Calculated properties

At the PBEsol level, cadmium tin telluride (Cd4SnTe5) in I4/mmm shows an E_f of -0.27 eV atom⁻¹.
At the r2SCAN level, Y3PdGa2 in P4/mmm shows an electronic density of states near the Fermi level (within about 0.2 eV) of 0.429 states/eV per atom.
At the AM05 level, B2GaInN4 in Amm2 shows a calculated minimum direct band gap of 1.882 eV.
At the HSE06 level, calcium scandium zirconium oxide (CaSc2ZrO6) in R3 (at 2.5 GPa) shows a calculated minimum direct band gap of 6.194 eV.